Simulation summary

When the Si–O bond-breaking step in the wet etching of SiO2 (modeled by the Si(OH)F2-OSi(OH)3 cluster) by aqueous HO2⁻ with retention of the etchant's O–O bond (3 additional explicit water molecules, 1 M etchant, associative mechanism) is calculated with LC-ωPBE-D3(BJ)/SMD//B3LYP-D4 (remark: this method missed its lab check), the ΔG‡ at 25 °C (maximum rise in G from the reactants or any prior on- or off-path minimum) is 75.2 kJ/mol and the log10(k_Eyring/s⁻¹) per bond at 25 °C with 1 mol/L etchant is -0.4. We ran ωB97M-V/SMD//B3LYP-D4 on Si-H bond oxidation by H2O2 in water (SiGe cluster model Si(GeH3)(SiH3)2-H) (3 extra explicit H2O, [etchant] = 1 M, multistep oxidation pathway) (remark: this method missed its lab check) and found that its activation free energy at 25 °C (largest rise from the reactants or any earlier minimum) is 145.8 kJ/mol, its log10(k_Eyring/s⁻¹) per bond at 25 °C with 1 mol/L etchant is -12.8 and its log10 of the dilute-limit bimolecular TST rate constant per bond in M⁻¹ s⁻¹ at 25 °C is -12.8.